First-principles data

Task: estimate the GW (G₀W₀@r2SCAN) result for Cu2CdSiS4 (No. 121).
Answer: computed least direct gap 2.31 eV, computed band gap with spin-orbit coupling 2.28 eV and computed least direct gap with spin-orbit coupling 2.28 eV
Experiment gives Cu2CdSiS4 (orthorhombic, Pmn21) a band gap of 2.45 eV.

Q: What does r2SCAN+rVV10 give for Cs3KAu2As2 (No. 6)?
A: The quadrupole coupling size (Au) is 709 MHz and the highest NQR line (Au) is 355 MHz.

Task: estimate the r2SCAN with HSE06 band edges result for interstitial Ge in Er2Ge2O7 (P41212) (remark: further charges may be stable).
Answer: classical barrier to nonradiative capture (electron capture at charge +4) 0.27 eV

Task: estimate the HSE06 with spin–orbit coupling result for holes in FeRuTe4 (P2/m).
Answer: highest power factor over relaxation time (300 K) 4.8 ×10¹⁰ W/(m K² s), highest power factor over relaxation time (600 K) 12 ×10¹⁰ W/(m K² s) and highest power factor over relaxation time (900 K) 19 ×10¹⁰ W/(m K² s)